Computed values

At the HSE06 hybrid DFT level, the neutral V<sub>S</sub> defect (site 2 of 9) in a sheet of Hf1 S9 Se1 Sn4 (supercell size: 30 atoms) shows an E<sub>vac</sub> − E<sub>CBM</sub> of 4.97 eV.
At the BEEF-vdW level, a (010) slab of Cd1 O3 Zn2 (space group Cc) (slab thickness = 5.0 Å) shows an E<sub>vac</sub> − E<sub>CBM</sub> of 4.56 eV.
At the r²SCAN+D3(BJ) level, a (10-11) slab of ZnGeO<sub>3</sub> ilmenite (slab thickness = 16.5 Å) shows an E<sub>vac</sub> − E<sub>CBM</sub> of 4.83 eV.
In the lab, O1 Zn1 (phase not stated) shows an electron affinity of 4.1 eV (from conduction band level). At the HSE06 hybrid DFT level, a (100) slab of O1 Zn1 (space group I4/m) (slab thickness = 8.2 Å) shows an E<sub>vac</sub> − E<sub>CBM</sub> of 3.50 eV.
At the DFT-LDA level, a (010) slab of Hg3 S1 Te2 (space group Imm2) (slab thickness = 6.7 Å) shows an E<sub>vac</sub> − E<sub>CBM</sub> of 4.58 eV.
According to vdW-DF2, a (010) slab of O2 Sn1 Zn1 (space group Pm) (slab thickness = 11.9 Å) has an E<sub>vac</sub> − E<sub>CBM</sub> of 3.61 eV.
According to SCAN+rVV10, an ultrathin sheet of Ga1 Sb1 Te3 (space group P2<sub>1</sub>/m) (1 ML) has an E<sub>vac</sub> − E<sub>CBM</sub> of 4.59 eV.
According to TM, a sheet of Hf3S4Se2 has an E<sub>vac</sub> − E<sub>CBM</sub> of 4.95 eV.
At the HSE06 hybrid DFT level, a (110) slab of Se8 Sn2 Zr3 (space group C2/m) (slab thickness = 6.7 Å) shows an E<sub>vac</sub> − E<sub>CBM</sub> of 4.18 eV.
According to sX-LDA, a (010) slab of Ge1 Hf1 O4 (space group P2<sub>1</sub>2<sub>1</sub>2) (slab thickness = 10.0 Å) has an E<sub>vac</sub> − E<sub>CBM</sub> of 3.42 eV.
According to HISS, a (100) slab of Cl2 Fr4 O1 (space group I4/mmm) (slab thickness = 5.8 Å) has an E<sub>vac</sub> − E<sub>CBM</sub> of 1.03 eV.
At the DFT (PBEsol) level, the (001) surface of SrSnF6 (space group Fm-3m) (8.7 Å film) shows an E<sub>vac</sub> − E<sub>CBM</sub> of 3.89 eV.
At the r2SCAN meta-GGA level, a (11-20) slab of Ba2 Bi1 Li2 Sb1 (space group P-6m2) (slab thickness = 4.9 Å) shows an E<sub>vac</sub> − E<sub>CBM</sub> of 1.88 eV.
According to HSE06 hybrid DFT, a film, in (11-20) orientation, of F3 Ni1 (~10 Å thick, outermost F replaced by Br) (remark: doubtful) has an E<sub>vac</sub> − E<sub>CBM</sub> of 6.50 eV.
At the DFT-LDA level, an ultrathin sheet of Hf1 S1 Se3 Zr1 (space group Cm) (3 layers thick) shows an E<sub>vac</sub> − E<sub>CBM</sub> of 5.45 eV.
According to SCAN+rVV10, a film, in (001) orientation, of Ge1 O2 (~10 Å thick, outermost O replaced by Te) has an E<sub>vac</sub> − E<sub>CBM</sub> of 4.07 eV.